DFT results

Q: What does r2SCAN give for Pt3Ba2O8 in R-3m (at a temperature of 600 K)?
A: The median free path (heat carriers) is 23 nm, the median speed (heat carriers) is 2.3 km/s and the median lifetime (heat carriers) is 9.7 ps.

Task: estimate the r²SCAN+rVV10 result for In2Te5(I) in Cc (at a temperature of 300 K).
Answer: median free path (heat carriers) 20 nm, median speed (heat carriers) 1.2 km/s and median lifetime (heat carriers) 19 ps

Q: What does r²SCAN+rVV10 give for BaSeS2 in P-421m (at 600 K)?
A: The median free path (heat carriers) is 14 nm, the median speed (heat carriers) is 2.2 km/s and the median lifetime (heat carriers) is 5.1 ps.

Q: What does r²SCAN+U give for RhFe2Ba3O9 in P6_3mc (at a temperature of 600 K)?
A: The median free path (heat carriers) is 13 nm, the median speed (heat carriers) is 2.7 km/s and the median lifetime (heat carriers) is 3.6 ps.

Task: estimate the r²SCAN+rVV10 result for Hg2SiTe4 in I-4 (at 300 K).
Answer: median free path (heat carriers) 85 nm, median speed (heat carriers) 1.5 km/s and median lifetime (heat carriers) 44 ps

Q: What does r2SCAN give for BaIn2P4O14 in C2/c (at a temperature of 300 K)?
A: The median free path (heat carriers) is 7.1 nm, the median speed (heat carriers) is 2.3 km/s and the median lifetime (heat carriers) is 2.9 ps.

Q: What does r2SCAN give for ZrRhCa2O6 in P2_1/c (at a temperature of 600 K)?
A: The median free path (heat carriers) is 19 nm, the median speed (heat carriers) is 3.7 km/s and the median lifetime (heat carriers) is 4.5 ps.

Q: What does r²SCAN+rVV10 give for Cu2HgSnTe4 in I-42m (at 300 K)?
A: The median free path (heat carriers) is 74 nm, the median speed (heat carriers) is 1.6 km/s and the median lifetime (heat carriers) is 41 ps.

Q: What does r²SCAN+rVV10 give for Ca4Te2SeS in P2/m (at a temperature of 300 K)?
A: The median free path (heat carriers) is 68 nm, the median speed (heat carriers) is 2.4 km/s and the median lifetime (heat carriers) is 26 ps.

Q: What does r²SCAN+U give for CuNi3O4 in Cmmm (at 600 K)?
A: The median free path (heat carriers) is 28 nm, the median speed (heat carriers) is 3.3 km/s and the median lifetime (heat carriers) is 6.6 ps.

Task: estimate the r2SCAN result for Nb2ZrZnO8 in P2 (at a temperature of 300 K).
Answer: median free path (heat carriers) 13 nm, median speed (heat carriers) 2.9 km/s and median lifetime (heat carriers) 4.1 ps

Q: What does r2SCAN give for Nd3BeCrS7 in P63 (at 600 K)?
A: The median free path (heat carriers) is 25 nm, the median speed (heat carriers) is 2.4 km/s and the median lifetime (heat carriers) is 7.9 ps.